Calculated properties

With HSE06 ΔSCF on r2SCAN+rVV10 geometries, we obtain for an O atom (in Cl2OW; bonded to W) of reacted WOCl4 (split into Cl2OW (on Al and O) and 2 × Cl (on Al)) on Al₂O₃(0001) (α phase, clean surface) (coverage 0.73 per nm²) (remark: its lab check passed, but had no case like this; other products may be lower; less sure, as electrons probably drifted into a level that the hole pulls down) a core-level O 1s binding energy (from the vacuum level of the adsorbate-free surface, calibrated to one measured line) of 536.79 eV and a core-level O 1s binding-energy shift (relative to the substrate's own line) of 1.55 eV.
Calculations on gaseous Al(OMe) (name: methoxoaluminium) with G0W0@ωB97X-D3(BJ)//ωB97X-D3(BJ) (remark: not checked against measurements) yield a binding energy of occupied level 2 (counted from the highest, with levels of like energy grouped) of 11.0 eV, a binding energy of occupied level 3 (counted from the highest, with levels of like energy grouped) of 15.6 eV, a binding energy of occupied level 4 (counted from the highest, with levels of like energy grouped) of 16.4 eV, a binding energy of occupied level 5 (counted from the highest, with levels of like energy grouped) of 22.5 eV and a binding energy of occupied level 6 (counted from the highest, with levels of like energy grouped) of 30.5 eV.
Calculations on the reaction N-H* + SiH3(NsBu2) → N-SiH3* + HNsBu2 (first ligand exchange; NsBu2 = di-sec-butylamido) on β-Si₃N₄(0001) (NH₂: 6.0/nm², NH: 6.0/nm²) (1.50 nm² cell) with rev-vdW-DF2//r2SCAN+rVV10 (remark: not checked against measurements) yield an adsorption energy before reaction (negative if bound) of -0.53 eV, a reaction energy (from the separated reactants to the separated products) of -0.40 eV, a reaction energy (from the separated reactants to the adsorbed products, before desorption) of -0.56 eV and a desorption energy of the gaseous product of 0.16 eV.
With r²SCAN, we obtain for an H atom (neighbours In at 1.77 Å (which has 3 O), Ga at 1.94 Å (4 O); nearest O at 2.30 and 2.65 Å) at an O vacancy with one H 2.5 Å away (charge 0; as H on metal; the missing O was bonded to 3 In; the metals nearest to the vacant site are In at 2.1 Å, In at 2.1 Å, In at 2.2 Å, Zn at 2.9 Å and Ga at 3.5 Å) in amorphous InGaZnO₄ cooled from the melt at 3 K/ps (remark: a learned potential made the glass; it may ionize in a larger cell; this form is never the stable one in HSE06) a net s spin on the atom (in its PAW sphere) of 0.028 electrons.
Calculations on RuCp2 adsorbed on hydroxylated tetragonal SrTiO3(001), SrO-ended, with 3.3 OH that bridge two Sr and 3.3 lattice OH per nm² (coverage 0.83 per nm², intact) with HSE06-D3//r2SCAN+rVV10 (remark: not checked against measurements; the real surface's reconstruction is left out; the surface is metastable, as it has a lower form) yield an adsorption energy (negative if bound) of -1.04 eV.
Calculations on interstitial O near the a-HfO₂/a-Al₂O₃ interface (5.1 Å into the amorphous Al2O3 from interface 2, bonded to 2 O at charge +2, bonded to 3 Al at charge -2) with TASK (remark: one site in one model; a metastable level in HSE06; the defect moves or rebonds away from this site; the same calculation in HSE06 missed its lab check) yield a transition level above valence band of amorphous HfO2 (0/-1) of 1.16 eV.
Calculations on intact adsorbed aniline on clean anatase TiO₂(101) surface (coverage 0.86 per nm²) with r2SCAN on r2SCAN+rVV10 geometries yield a shift of the vacuum level by the adsorbate (relative to the adsorbate-free surface) of -0.78 eV.
Calculations on an In atom (with a share of the trapped electrons; neighbours O at 2.15, 2.21, 2.28 and 2.58 Å; nearest metal In at 2.79 Å; 4.69 Å from the defect) at interstitial H (charge -1; as a hydroxyl; nearest metals Ga at 2.4 Å, In at 2.8 Å, In at 3.0 Å, In at 3.2 Å and Ga at 3.2 Å) in a-In–Ga–Zn–O with cation ratio In:Ga:Zn = 3:2:1 with HSE06 on r2SCAN geometries (remark: such values missed their lab check, which had only other elements; a learned potential made the glass; it may ionize in a larger cell; metals trap two of the electrons, and in HSE06 such forms are almost never as stable as charge +1; includes a lasting rearrangement of the glass) yield a quadrupole coupling C_Q of ¹¹⁵In of -194 MHz and a field-gradient asymmetry η of 0.74.
With transition-state theory on r2SCAN+rVV10, we obtain for the etch step NF3(g) → F (on 1 Si) + NF2 (on 1 Si) (NF3 breaking its N-F bond) on bare Si(111), with adatoms and rest atoms (2×2) (1.54 nm² cell) (remark: not checked against measurements) a log10 of the rate of crossing the barrier in s⁻¹ (from the gas at 1 Torr, per free site, 25 °C) of 0.1, a log10 of the rate of crossing the barrier in s⁻¹ (from the gas at 1 Torr, per free site, 250 °C) of 1.2, a log10 of the rate of crossing the barrier in s⁻¹ (from the gas at 1 Torr, per free site, 600 °C) of 1.9, a log10 of the rate constant of crossing the barrier in s⁻¹ (from the adsorbed state, 25 °C) of 7.0 and a log10 of the rate constant of crossing the barrier in s⁻¹ (from the adsorbed state, 250 °C) of 9.2.
With RPBE ΔSCF on r2SCAN+rVV10 geometries, we obtain for a surface Ru atom (bonded to 6 Al and 4 Ru, and to 2 C and Co of the adsorbate; 0.2 Å above the adsorbate-free surface's top heavy atom; one of 2 alike) beside intact adsorbed CoCp2 on bare RuAl(110) (coverage 1.00 per nm²) (remark: its lab check passed, but had no case like this; partly dissociated, with a bond stretched by over 18%; may be in another magnetic state; its calibration, in a metal, may not carry over; at best metastable, as a reacted form is lower) a core-level Ru 3d5/2 binding energy (from the Fermi level, calibrated to one measured line) of 279.05 eV.
Calculations on substitutional K on the Si site in cobalt disilicide [Fm-3m, no. 225] with RPBE on r2SCAN geometries (remark: not checked against measurements) yield a solution energy (against bulk K and bulk Si) of 5.98 eV.
Calculations on a surface Hf atom (bonded to 5 O, and to S of the adsorbate; 1.6 Å below the adsorbate-free surface's top heavy atom) beside adsorbed atomic S on hydroxylated monoclinic HfO2(-111), with 2.3 terminal OH and 2.3 bridging OH per nm² (coverage 0.76 per nm²) with r2SCAN ΔSCF on r2SCAN+rVV10 geometries (remark: its lab check passed, but had no case like this; a bond of the surface opens; less sure for a transition metal in a compound) yield a core-level Hf 4f7/2 binding-energy shift (relative to the substrate's own line) of -0.02 eV, an initial-state part of the Hf 4f7/2 shift (relative to the substrate's own line) of -0.10 eV and a final-state (screening) part of the Hf 4f7/2 shift (relative to the substrate's own line) of 0.08 eV.
With RPBE//rev-vdW-DF2, we obtain for the reaction Ru(C6H6)(chd)* → Ru(cyclo[CH2CHCHCHCHCH])(C6H6)* + H* on Ru(10-15) precovered with 5.9 O per nm² (1.69 nm² cell, chd: 1,3-cyclohexadiene) (remark: the barrier may be far too high, as the path may not begin at the reactant's lowest pose; the layer rearranges into a higher form than its reference, and a lower one may exist; the search may have missed a lower arrangement of the layer; the barrier may be too low, as DFT didn't follow the whole path) an energy of the transition state relative to the gas-phase reactant of 0.39 eV.
With r2SCAN on r2SCAN+rVV10 geometries, we obtain for a surface O atom (bonded to 3 La, and to Al of the adsorbate; 0.3 Å below the adsorbate-free surface's top heavy atom) beside the adsorbed product of the step O-AlMeCl* + H2O → O-AlCl(OH)* + CH4 (earlier: AlMe2Cl monomer binds at O-H and loses Me as CH4) on hydroxylated (0001) slab of hexagonal La₂O₃ (OH coverage: 10.0 nm⁻²) (coverage 0.83 per nm²) (remark: one of several forms of this termination; the surface is metastable, as it has a lower form; the product may have lower forms; a little less sure, as it converged slowly) a Bader charge of O (with the core hole, counting its charge) of -0.88 e.
With RPBE ΔSCF on r2SCAN+rVV10 geometries, we obtain for a C atom (bonded to H and 2 C, and to Ir of the surface; C-C 1.48 to 1.51 Å, C-surface Ir 2.10 Å; one of 2 alike) of intact adsorbed (1,3-cyclohexadiene)(methylcyclopentadienyl)iridium on bare Ir(111) (coverage 0.98 per nm²) (remark: not checked against measurements; partly dissociated, with a bond stretched by over 18%) a core-level C 1s binding-energy shift (relative to C bonded to H, 2 C and Ir in gaseous Ir(MeCp)(chd), C-C 1.42 to 1.43 Å, C-Ir 2.27 Å, after adding the adsorbate-free surface's work function) of -0.99 eV.
Calculations on substitutional Pd on the Ge site in cristobalite-like germanium diselenide [I-42d, no. 122] with r2SCAN+rVV10 with HSE06 band edges (remark: such peaks were too low in GaN) yield an emission peak if radiative (electron capture at charge 0) of 1.25 eV.
Calculations on C₃H₃N₂⁻ binding to [Rh(H₂O)₆]³⁺ in water (giving [Rh(C₃H₄N₂)(OH)(H₂O)₄]²⁺ + H₂O) (ligand, in any protonation state: pyrazole) with LC-ωPBE-D3(BJ)/SMD//B3LYP-D4 with no outer waters (remark: the same calculation in ωB97M-V/SMD missed its lab check; the method's mean absolute error on like measurements is 10.4 log units) yield a log10 of the binding constant at 25 °C of 37.0.
With r2SCAN on HSE06 geometries, we obtain for substitutional Au on the Si site in 4H-silicon carbide (4H polytype, charge 0, spin 3/2, on the hexagonal site of Si, about C3v symmetry, nucleus: Au with 4 C at 2.12 to 2.13 Å, part of the defect and with the most spin) a net spin on the atom (in its Voronoi cell) of 0.606 electrons.
Calculations on gaseous SnCl3(NHtBu) (name: (tert-butylamido)trichlorotin) with G0W0@ωB97X-D3(BJ)//ωB97X-D3(BJ) (remark: not checked against measurements) yield a binding energy of occupied level 2 (counted from the highest, with levels of like energy grouped) of 11.7 eV, a binding energy of occupied level 3 (counted from the highest, with levels of like energy grouped) of 11.9 eV, a binding energy of occupied level 4 (counted from the highest, with levels of like energy grouped) of 12.3 eV, a binding energy of occupied level 5 (counted from the highest, with levels of like energy grouped) of 12.6 eV, a binding energy of occupied level 6 (counted from the highest, with levels of like energy grouped) of 13.2 eV and a binding energy of occupied level 7 (counted from the highest, with levels of like energy grouped) of 13.7 eV.
With transition-state theory with Eckart tunneling on ωB97M-V//ωB97X-D3(BJ), we obtain for the gas-phase protolysis Nb((CH3)3CN)(N(CH3)2)3 + (CH3)3CNH2 → Nb((CH3)3CNH)((CH3)3CN)(N(CH3)2)2 + HN(CH3)2 (remark: this method missed its lab check on rates) a log10 of the reaction probability per collision (100 °C, high-pressure limit) of -9.1, a log10 of the reaction probability per collision (200 °C, high-pressure limit) of -8.7, a log10 of the reaction probability per collision (300 °C, high-pressure limit) of -8.4 and a log10 of the reaction probability per collision (400 °C, high-pressure limit) of -8.2.
Calculations on an O atom (bonded to 2 In and 1 Ga; 3.32 Å from the defect) at an O vacancy holding one H (charge +1; as H on metal; the missing O was bonded to 3 Ga; nearest metals Ga at 1.9 Å, Ga at 1.9 Å, Ga at 2.6 Å, In at 3.2 Å and Ga at 3.3 Å) in a-InGaO (In:Ga = 1:2) with r²SCAN (remark: not checked against measurements; a learned potential made the glass; without the cell's charged background, about 0.2 eV higher per unit of positive charge; with the core hole its sign may differ) yield an initial-state O 1s binding-energy shift (relative to its element's mean in the defect-free film) of -0.71 eV and an initial-state O 1s binding-energy shift (relative to the same atom without the defect) of -0.17 eV.
With r2SCAN+rVV10, we obtain for initially bare α-MoO3(010), after adsorbing 7.0 HBr per nm² (1.29 nm² cell) (remark: a rebuilt layer, which a real surface needn't reach; from a provisional projection; the slab may be too thin) a mean Br-Mo ICOHP (added Br bonded to 1 Mo) of -4.12 eV and a mean Br-Mo bond order ICOBI (added Br bonded to 1 Mo) of 0.93.
With r2SCAN with HSE06 band edges, we obtain for substitutional P on the B site in c-boron arsenide (remark: unreliable, as a larger cell changes the relaxation energy greatly) a relaxation energy (electron capture at charge +2) of 0.17 eV.
With r2SCAN+rVV10, we obtain for rutile-type TiO₂ with 1 substitutional Gd on the Ti sublattice and 1 interstitial H per 16-formula-unit cell (lowest arrangement found, stress-free, space group P1) (remark: not checked against measurements; the rutile cell can't hold a distortion that may lower it; 4f levels left out) a share of O in the valence band edge of 0.98, a share of Ti in the conduction band edge of 0.95 and a share of O in the conduction band edge of 0.05.